Simulation summary

compound; space group; case; method; remark; result
Fe2InSi; P4/mmm; -; DFT (PBEsol); -; "density of states within about 0.2 eV of the Fermi level 0.980 states/eV per atom; mean Fermi velocity 2.464 10⁵ m/s; spin polarisation near the Fermi level -49.56 %; shear modulus (Hill average) 81.86 GPa; Young's modulus (Hill average) 208.5 GPa; elastic constant C11 297.3 GPa"
Sb2InSn; P4/mmm; -2% biaxial strain parallel to (001); r2SCAN meta-GGA; doubtful: the k-mesh, or the interpolation on it, may be too coarse; "density of states within about 0.2 eV of the Fermi level 0.460 states/eV per atom; mean Fermi velocity 9.358 10⁵ m/s"
PbWSSe3; Pm; -; MS-B86bl; -; density of states within about 0.2 eV of the Fermi level 0.241 states/eV per atom
Sr2PtAl; R3m; +2.4% biaxial strain in the (0001) plane; r2SCAN meta-GGA; -; "density of states within about 0.2 eV of the Fermi level 0.817 states/eV per atom; mean Fermi velocity 4.497 10⁵ m/s; mean in-plane stress, positive in tension 1.555 GPa"
Nb3Si2; P4/mbm; -; rev-vdW-DF2+U; -; density of states within about 0.2 eV of the Fermi level 0.708 states/eV per atom
Ti3Mo2Al; P4/mmm; pressurized to 8 GPa; r2SCAN meta-GGA; -; density of states within about 0.2 eV of the Fermi level 0.942 states/eV per atom
CuNiO2; R-3m; -; MS0; -; "density of states within about 0.2 eV of the Fermi level 0.423 states/eV per atom; mean Fermi velocity 2.782 10⁵ m/s; spin polarisation near the Fermi level 100 %; largest spin moment on one atom 1.156 μB"
KRuBi2O6; R3; -; DFT-LDA; -; "density of states within about 0.2 eV of the Fermi level 0.555 states/eV per atom; spin polarisation near the Fermi level -20.38 %; largest spin moment on one atom 0.388 μB"
InGaAsSb; P4/mmm; -; DFT (PBEsol); -; "density of states within about 0.2 eV of the Fermi level 0.550 states/eV per atom; mean Fermi velocity 8.311 10⁵ m/s"
orthorhombic tricopper germanide; -; ε_[010] = +1.6%, uniaxial; DFT (PBEsol); -; "density of states within about 0.2 eV of the Fermi level 0.272 states/eV per atom; energy relative to the unstrained cell 0.781 meV/atom; uniaxial stress, positive in tension 1.554 GPa"
HfZr2O; C2; pressurized to 6 GPa; r2SCAN meta-GGA; -; density of states within about 0.2 eV of the Fermi level 0.553 states/eV per atom
BaCd4GeSi2; P4/mmm; -; BEEF-vdW; -; density of states within about 0.2 eV of the Fermi level 0.279 states/eV per atom